Calculated properties

crystal & system & theory & remark & vertical emission energy for radiative hole capture at charge state +3 [eV] & vertical absorption energy for exciting a valence band electron to the defect at charge +4 [eV] \\
\hline
baddeleyite-type hafnium oxide & substitutional selenium on the oxygen site (Se_O), O site surrounded by 3 Hf atoms averaging 2.08 Å away, m_tot(q = +4) = 0 μB, m_tot(q = +3) = 1 μB, q = +4 not in its ground-state configuration & HISS & it has rearranged away from the named sites; one charge is never the lowest (negative U); the host also self-traps holes; such values missed their lab check & 0.25 & 4.43 \\